First-principles data

Crystal	Space group	experiment	Theory	Shear modulus [GPa]	Young's modulus [GPa]
CsNdCdTe3	Cmcm	-	r²SCAN+rVV10	13	32
K2PtTe2	Cmc21	-	r²SCAN+rVV10	9	24
Li3MoO4	Pmmn	-	r²SCAN	50	127
Sr4Cd3Si5	P63/mmc	-	r²SCAN	34	84
SrAl2Ge2	P-3m1	-	r²SCAN	45	109
PdP3 (palladium triphosphide)	Im-3	-	r²SCAN	59	151
NaLa2IrO6	P21/c	-	r²SCAN	50	132
ordered ZnTe0.5S0.5	R3m	-	r²SCAN+rVV10	29	75
TbAgOS	P4/nmm	-	r²SCAN	38	101
Fe3GaSi2	P-3m1	-	r²SCAN	143	360
Ni6GeO8	Fm-3m	-	r²SCAN+U	101	257
LiNb2Ru3	P-3m1	-	r²SCAN	97	254
Y3Mg2Zn9	Immm	-	r²SCAN+rVV10	45	114
CoFe3(PO4)4	Pm	-	r²SCAN+U	53	124
Tl3MnO4	P63	-	r²SCAN	8	19
CoNi	R-3m	CoNi (fcc, Fm-3m): shear modulus = 69.6 GPa, Young's modulus = 183.4 GPa (tensile test)	r²SCAN	99	260